m-ZrO2, complex of N substituting for O and Hf substituting for Zr (N_O–Hf_Zr), charge +2, spin 1/2, on the O site with 3 Zr at a mean 2.09 Å, about C1 symmetry, nucleus: Zr with 7 O at 2.03 to 2.29 Å, 3.12 Å from the atom with the most spin
functional: PBEsol on HSE06 geometries
remark: the isotropic part lacks core polarization
⁹¹Zr anisotropic hyperfine coupling constant b (A∥ = a + 2b): -3.55 MHz

HfZrO4 [No. 7], complex of Y substituting for Zr and F substituting for O (Y_Zr–F_O), polar orthorhombic phase, Hf and Zr in alternate (001) planes, charge +1, spin 1/2, on the O site with 1 Hf and 2 Zr at a mean 2.11 Å, about C1 symmetry, nucleus: Zr with 7 O at 1.99 to 2.27 Å, 3.11 Å from the atom with the most spin
functional: PBEsol on HSE06 geometries
remark: a lower, rearranged state exists; the isotropic part lacks core polarization
⁹¹Zr anisotropic hyperfine coupling constant b (A∥ = a + 2b): -0.49 MHz